First-principles data

With TASK, we obtain for Cs2MoOF5 (space group I4mm) a magnetic moment of 0.1 μB per atom.
With HSE06, we obtain for FePt5 (space group Cmmm) a magnetic moment of 1.0 μB per atom.